the first transition state in the aqueous cleavage of the P-O bond of PO(OH)2-OSi(OH)3 (a cluster model of phosphosilicate glass) by F⁻ (3 further explicit waters, etchant at 1 mol/L, associative path; at this point: P-F forms and H transfer) was studied in B3LYP-D4/C-PCM, where its length of the P–O bond to the leaving group equals 1.644 Å, its absolute value of the imaginary frequency equals 215 cm^-1, its bond-forming P–F distance equals 2.093 Å and its ∠(incoming group···central atom–leaving group) equals 169 °. Within r2SCAN on HSE06 geometries, the Zn–vacancy pair in Si (charge -2, spin 1, about C3v symmetry, nucleus: Si with 4 Si at 2.36 to 2.37 Å, 3.98 Å from the atom with the most spin, mean of 6 alike) is found to have a ∫(ρ↑ − ρ↓) dV over the atom's Voronoi cell of 0.029 electrons. Within DFT (LDA), the polar Pca2₁ phase of Hf0.5Zr0.5O2 with 6.25 cat.% Y and compensating vacancies on 1.56% of O sites ((001) film, ε_xx = ε_yy = -3%, single SQS cell (Hf15Zr15Y2O63)) (remark: not checked against measurements) is found to have a mean static relative permittivity at constant strain of 21.8, an ε_zz^S (static, z along the film normal) of 24.9, an average high-frequency dielectric constant ε_∞ of 5.27, a clamped static relative permittivity along a (long axis) of 18.3, an ε_b at fixed strain (static) of 22.1 and a static dielectric constant along the polar c axis at fixed strain of 24.9. La on Zr's site in monoclinic ZrO2 [P21/c] (charge +2, spin 3/2, about C1 symmetry, nucleus: O with 3 Zr at 2.16 to 2.30 Å and 1 O at 2.39 Å, with the most spin) was studied in PBEsol on HSE06 geometries (remark: a lower, rearranged state exists), where its isotropic ¹⁷O HFCC equals -6.49 MHz, its A_dip(¹⁷O) (A∥ = A_iso + 2A_dip) equals -25.7 MHz, its ¹⁷O quadrupole coupling constant equals -8.35 MHz and its ∫(ρ↑ − ρ↓) dV over the atom's Voronoi cell equals 0.531 electrons. h-BN-like Al0.67Sc0.33N with 2.08% Gd substitution on the cation sublattice, layers constrained to be planar (cell and ions relaxed to zero stress, single Al31Sc16GdN48 SQS cell) was studied in HSE06 on r2SCAN+rVV10 geometries (remark: not checked against measurements; 4f levels left out), where its valence band offset relative to the wurtzite phase (anion-aligned) equals 1.29 eV and its ΔE_c relative to wurtzite (anion-aligned) equals -0.71 eV. a free-standing (100) slab of polar orthorhombic (Pca21) ZrO2 with 6 cation layers (polar axis c, 1×2 cell, bare, doped with 1 Si for Zr per 51 Å² cell, dopants in the outermost cation layer) was studied in r2SCAN on r2SCAN+rVV10 geometries (remark: the same calculation in r2SCAN+rVV10 missed its lab check; includes the doped film's leaving its phase with the dopants in the middle), where its segregation energy E_seg with respect to the middle of the film (negative values favor segregation) equals -0.259 eV per Si. Within optB88-vdW//r2SCAN+rVV10, the reaction BuCN → C5H8N* + H* (by C-H scission, on the surface's metal atoms; BuCN = pentanenitrile) on clean (100)-oriented TiN surface (A = 1.16 nm² per cell) (remark: r2SCAN+rVV10 missed its lab check on barriers) is found to have a ΔE‡ (from the adsorbed state) of 1.43 eV and a saddle-point energy relative to the isolated reactants of 0.38 eV. Within DFT (r2SCAN), an extra In atom in organosilicate glass (SiCOH) with one methyl group to three Si (Fermi level at mid-gap) (remark: not checked against measurements; the glass is a bond-switching model) is found to have an equilibrium charge state of 1 e. Within transition-state theory on r2SCAN+rVV10, the reaction MoOCl3* + H2 → MoHOCl2* + HCl on amorphous SiO2 with 4.1 OH per nm², carrying the product of O-H* + MoOCl4 → O-MoOCl3* + HCl (1.45 nm² periodic slab, gas held at 10 Pa) (remark: not checked against measurements; one patch of a glass that a learned potential made; the slab has a lower form) is found to have a log10 of the net rate per site in s⁻¹ at 150 °C, for this reaction in the absence of competing ones of -12.7, a log10 of the net rate per site in s⁻¹ at 250 °C, for this reaction in the absence of competing ones of -9.8, a log10 of the net rate per site in s⁻¹ at 350 °C, for this reaction in the absence of competing ones of -7.8 and a log10 of the net rate per site in s⁻¹ at 450 °C, for this reaction in the absence of competing ones of -6.3. The reaction Si2H6(g) → SiH3* + SiH3* (dissociative adsorption) at two bonded surface atoms (bare Ge and bare Ge) on otherwise H-covered Si(110) (1.25 nm² cell) was studied in HSE06-D3(BJ)//r2SCAN+rVV10 with a CCSD(T) cluster correction (remark: not checked against measurements), where its ΔE_ads before reaction (negative if bound) equals -0.45 eV and its ΔE_rxn from the separated reactants to the product equals -2.28 eV. Within harmonic transition-state theory on rev-vdW-DF2, the reaction NH3* + Cl* → NH2* + HCl* on the Al/Ni-terminated NiAl(110) surface (remark: this method missed its lab check on barriers) is found to have a log10(k_f/s⁻¹) at 200 °C, per site at unit coverages of -1.7, a log10(k_f/s⁻¹) at 300 °C, per site at unit coverages of 0.7, a log10(k_f/s⁻¹) at 400 °C, per site at unit coverages of 2.3 and a log10 of the backward rate constant in site⁻¹ s⁻¹ at 300 °C and unit coverages of 10.1. Within HSE06-D3(BJ)//r2SCAN+rVV10, Mo(CO)6 adsorbed on a full inhibitor layer of isopropanol (bound by iPrOH + OH* → C3H7O* + H2O; 3.6 per nm²) on a-Al2O3 with an OH site density of 7.2 sites/nm² (A = 1.11 nm² per cell) (remark: not checked against measurements; one patch of a glass that a learned potential made; the slab has a lower form) is found to have a molecular E_ads, negative for exothermic adsorption of -0.48 eV. Within HSE06//r2SCAN+rVV10, bare monoclinic HfO2(-111) (remark: a thin slab's edges, which may be those of its other face) is found to have an absolute VBM position (vacuum level = 0) of -7.52 eV and a conduction band minimum relative to the vacuum level of -1.91 eV. a two-atom system of uncharged As and Re in free space (Φ = V/V_C, with V_C the bare-nucleus Coulomb repulsion, lowest electronic state found) was studied in scalar-relativistic r2SCAN (remark: not checked against measurements), where its ratio of the interatomic potential to the unscreened nuclear Coulomb repulsion at 0.35 Å equals 0.0835, its ratio of the interatomic potential to the unscreened nuclear Coulomb repulsion at 0.4 Å equals 0.0650, its ratio of the interatomic potential to the unscreened nuclear Coulomb repulsion at 0.45 Å equals 0.0515, its ratio of the interatomic potential to the unscreened nuclear Coulomb repulsion at 0.5 Å equals 0.0411, its ratio of the interatomic potential to the unscreened nuclear Coulomb repulsion at 0.6 Å equals 0.0258 and its ratio of the interatomic potential to the unscreened nuclear Coulomb repulsion at 0.7 Å equals 0.0166. Within r2SCAN+SOC + Boltzmann transport with a constant mean free path, Sn2ZnLu [No. 129] (structure optimized with r2SCAN) (remark: the same calculation in r2SCAN missed its lab check) is found to have an apparent Hall density at T = 295 K based on the magnitude of the average R_H of 2.16 ×10²² cm⁻³ and a ratio of Hall mobility to mean free path (in nm) at 295 K of 1.89 cm² V⁻¹ s⁻¹. The etch reaction ZnO(s) + 2 HCl(g) + NH3(g) → ZnCl2(NH3)(g) + H2O(g) of bulk ZnO [P63mc] was studied in rev-vdW-DF2//r2SCAN+rVV10 (remark: only r2SCAN+rVV10 has a lab check's verdict), where its overall reaction energy per removed atom equals -0.96 eV. Pt on Al(111) in pseudomorphic registry (1 ML film) was studied in r2SCAN+rVV10, where its work function Φ equals 4.91 eV, its minimum first-layer–substrate Al distance equals 2.51 Å, its top-layer spin magnetic moment per atom (Hirshfeld, absolute value) equals 0.00 Bohr magnetons and its top-layer ε_d relative to E_F equals -3.06 eV. Within DFT (r2SCAN), Ag impurity in the Σ17 (410)/[001] symmetrical tilt grain boundary of fcc Cu (0.79 nm² per solute atom) (remark: only its sign was checked against measurements) is found to have a change in ideal work of separation per segregant atom, Rice-Wang thermodynamic model, segregant at its most favourable site on either fracture surface (negative if embrittling) of 0.01 eV and a ΔW_sep per unit area with the solute on its preferred fracture surface, at the most stable site of 0.00 J/m². fluorite-type NiSi2 (structure optimized with r2SCAN) was studied in HSE06 + Boltzmann transport with a constant relaxation time (remark: the same calculation in r2SCAN missed its lab check on Hall coefficients for a constant mean free path; the mean Hall coefficient's sign depends on the scattering that is assumed), where its 295 K ordinary Hall coeff. (low field, − for electrons, + for holes) equals 3.16 ×10⁻¹⁰ m³/C. An O atom (bonded to 1 Ga and 2 Zn; 2.46 Å from the defect) at interstitial H (charge -1; as H on metal; nearest metals Ga at 1.5 Å, Ga at 2.3 Å, Zn at 2.5 Å, Zn at 3.0 Å and Ga at 3.1 Å) in amorphous In-Ga-Zn oxide (In:Ga:Zn = 1:1:4) was studied in HSE06 on r2SCAN geometries (remark: such values missed their lab check; a learned potential made the glass; usually not the lowest form at this charge; the sign means little, as η is near 1), where its nuclear quadrupole coupling constant C_Q of ¹⁷O equals 3.90 MHz. the reaction Ru(CO)* → Ru* + CO* on Ru/Si-terminated CsCl-type RuSi(110) was studied in RPBE//rev-vdW-DF2 (remark: this method puts whole depositions too far uphill), where its reaction energy relative to isolated adsorbed species, without coadsorbate interactions equals 0.28 eV. One triplet O2 molecule in Si27C18O45H54 model of porous organosilicate glass (SiCOH) with two methyls for every three silicon atoms (site of lowest insertion energy in one supercell, nearest atom of the unperturbed glass 2.9 Å from its center, tightest contact O–H 2.65 Å) was studied in PBE0-D3(BJ) on r2SCAN+rVV10 geometries (remark: not checked against measurements; the glass is a bond-switching model; the search can miss sites where the gas takes an electron or reacts), where its binding energy of the dissolved species in the host (free gas as zero, negative if bound) equals -0.16 eV. Within LAK on r2SCAN geometries, a Ga atom (bonded to 4 O; 2.96 Å from the defect) at an O vacancy (charge +2; the missing O was bonded to 2 In and 1 Zn; nearest metals In at 2.2 Å, Ga at 2.4 Å, Zn at 2.7 Å, Ga at 3.0 Å and In at 3.0 Å) in amorphous InGaZnO4 (remark: such values missed their lab check; a learned potential made the glass) is found to have a nuclear quadrupole coupling constant C_Q of ⁷¹Ga of 7.2 MHz. Within LAK on r2SCAN geometries, an In atom (bonded to 5 O; to 6 O without the defect; 2.41 Å from the defect) at an O vacancy (charge +2; the missing O was bonded to 2 In, 1 Ga and 1 Zn; nearest metals Zn at 2.0 Å, In at 2.3 Å, In at 2.4 Å, Ga at 2.5 Å and Ga at 2.7 Å) in amorphous In-Ga-Zn oxide (In:Ga:Zn = 4:2:3) (remark: such values missed their lab check, which had only other elements; a learned potential made the glass; the sign means little, as η is near 1) is found to have a ¹¹⁵In C_Q of -137 MHz. adsorbed RhCl(PF3)2 on Rh(211) was studied in optB88-vdW//rev-vdW-DF2 (remark: the same calculation in rev-vdW-DF2 missed its lab check on binding energies; a bond is so stretched that an adsorbate may be little more than its pieces; some starts fell apart, so it may be short-lived), where its ΔG_ads (harmonic approximation, 200 °C, 10 Pa) equals -2.85 eV, its ΔG_ads (harmonic approximation, 300 °C, 10 Pa) equals -2.57 eV and its ΔG_ads (harmonic approximation, 400 °C, 10 Pa) equals -2.30 eV. B19 IrW [No. 51] was studied in TASK (remark: not checked against measurements), where its total Fermi surface area, summed over both spins equals 40.9 Å⁻², its mean Fermi velocity v_F equals 7.25 ×10⁵ m/s and its electronic density of states at the Fermi energy, N(E_F) equals 0.571 states/(eV atom). Within HSE06+rVV10 on r2SCAN+rVV10 geometries, one Ta atom on free-standing monolayer 1H-MoS2 with O substituting both S atoms of one column (remark: the same calculation in r2SCAN+rVV10 missed its lab check) is found to have a relative energy of the permeation transition state (reference: isolated atom) of -2.91 eV and an energy of the penetration transition state referenced to the adatom on the pristine sheet of 0.02 eV. Within rev-vdW-DF2 on r2SCAN+rVV10 geometries, the reaction Si-C + NH3 → Si-NH2 + H-C of one molecule with one Si-C bond in OSG (SiCOH) with a Si-CH2-Si to Si-O-Si ratio of 1:3 (Si32C16O48H32 cell) (bond with min. E_TS among those tested) (remark: barely checked against measurements; the glass is a bond-switching model; probably about 0.2 eV too low, to judge by coupled cluster on molecules) is found to have an activation energy E_a from the lowest-energy pre-reaction state at the bond of 0.73 eV. Cl on O's site in amorphous Ga-Zn oxide (Ga:Zn = 2:1) (at an O site originally bonded to Ga at 1.86 Å, Ga at 1.92 Å, Ga at 2.02 Å) was studied in HISS (remark: a learned potential made the glass; not checked against measurements; one site in one model), where its reaction energy for filling the oxygen vacancy with ½Cl2 (charge state 0 → +1, Fermi level at the CBM, negative if favorable) equals -1.65 eV and its reaction energy for filling the oxygen vacancy with ½Cl2 (charge state +2 → +1, Fermi level at the CBM, negative if favorable) equals -2.69 eV. O vacancy near the amorphous HfO2/amorphous In2O3 interface (4.2 Å deep in the a-In2O3 layer measured from interface 2, bonded to 4 In) was studied in HISS (remark: one site in one model; one charge is only metastable; the defect moves or rebonds away from this site; not converged with the cell's size; a lower structure may be missing; the same calculation in HSE06 missed its lab check), where its E_t − E_v (+2/0), a-In2O3 equals 4.16 eV. free-standing h-BN monolayer with an Ni adatom was studied in rev-vdW-DF2 (remark: such values missed their lab check), where its (+/0) thermodynamic transition level above the valence band edge equals 0.25 eV, its absolute (+1/0) transition level (vacuum level = 0) equals -5.72 eV, its (0/-) thermodynamic transition level above the valence band edge equals 3.86 eV and its absolute (0/-1) transition level (vacuum level = 0) equals -2.12 eV. Within RPBE on r2SCAN geometries, amorphous Pd78Cu6Si16 with one Pd atom replaced by Bi (mean value over the sites sampled) (remark: the same calculation in r2SCAN missed its lab check; a learned potential made the glass; only 1 site gave a value; sites were chosen for an easy hop of the host's atom) is found to have a relative activation energy for vacancy hopping vs Pd (barrier difference less binding) of -0.12 eV.